Computed values

Calculations on the band of the O-H stretch of OH bonded to Hf (the highest in wavenumber of 3 such; one mode per cell) at the reacting site after the step O-HfCl(OH)2* + H2O → O-Hf(OH)3* + HCl (earlier: HfCl4 binds at O-H and loses Cl as HCl, then H2O replaces the grafted group's Cl with OH, releasing HCl (twice)) on α-cristobalite SiO$_{2}$(101) surface with 4.9 single silanol groups per nm² (1.6 nm² cell) with r2SCAN+rVV10 (remark: the product may have lower forms) yield a mean bond length ⟨r⟩ of the stretching bonds of 0.954 Å and a Cartesian force constant of the bonded pair projected onto the bond axis of 53.3 eV/Å².